DFT-r2SCAN gives neutral Sn on the Bi site in Au2Ag2SnBi [I4mm] (30-atom supercell) a mean outward NN displacement Δr around the defect of -0.054 Å and a displacement d_max of the most displaced host atom of 0.107 Å.
DFT-r2SCAN gives a neutral Ba vacancy in BaSrZn2 [R3m] (28-atom cell) a mean outward NN displacement Δr around the defect of 0.002 Å and a displacement d_max of the most displaced host atom of 0.090 Å.
DFT-r2SCAN predicts that a neutral As vacancy (site 3 of 3) in La2AgCu3As4 [P-4m2] (30-atom cell) has a mean outward NN displacement Δr around the defect of -0.329 Å and a displacement d_max of the most displaced host atom of 0.898 Å.
DFT-r2SCAN gives a neutral Cd-site vacancy (site 1 of 3) in CdSe [R3m] (42-atom supercell) a mean outward NN displacement Δr around the defect of -0.176 Å and a displacement d_max of the most displaced host atom of 0.185 Å.
DFT-r2SCAN gives a neutral Fe-site vacancy in Fe2ZnGa [P4/mmm] (32-atom supercell) a mean outward NN displacement Δr around the defect of -0.020 Å and a displacement d_max of the most displaced host atom of 0.046 Å.
DFT-r2SCAN predicts that a neutral Ti-on-Ta antisite (8-fold site) in MgTiTa2O8 [C2] (24-atom cell) has a mean outward NN displacement Δr around the defect of 0.031 Å and a displacement d_max of the most displaced host atom of 0.191 Å.
DFT-r2SCAN predicts that a neutral Ti vacancy (next to 4 C and 2 N) in Ti3VC2N2 [P4/mmm] (32-atom cell) has a mean outward NN displacement Δr around the defect of 0.029 Å and a displacement d_max of the most displaced host atom of 0.089 Å.
DFT-r2SCAN gives a neutral Ge-site vacancy (4-fold site) in LaIr2Ge2 [P4/nmm] (30-atom supercell) a mean outward NN displacement Δr around the defect of -0.037 Å and a displacement d_max of the most displaced host atom of 0.114 Å.
DFT-r2SCAN predicts that a neutral Cr-site vacancy in Ti2CrRh [P4/mmm] (32-atom supercell) has a mean outward NN displacement Δr around the defect of -0.058 Å and a displacement d_max of the most displaced host atom of 0.058 Å.
DFT-r2SCAN gives neutral W on the Ti site in TiTaW2 [P4mm] (32-atom supercell) a mean outward NN displacement Δr around the defect of -0.007 Å and a displacement d_max of the most displaced host atom of 0.038 Å.
DFT-r2SCAN gives a neutral Nb-site vacancy in Sr2FeNbO6 [P2_1/c] (40-atom supercell) (remark: not the ground state) a mean outward NN displacement Δr around the defect of 0.202 Å and a displacement d_max of the most displaced host atom of 0.347 Å.
DFT-r2SCAN gives a neutral La vacancy in LaYPd2 [P4/mmm] (32-atom cell) a mean outward NN displacement Δr around the defect of -0.042 Å and a displacement d_max of the most displaced host atom of 0.382 Å.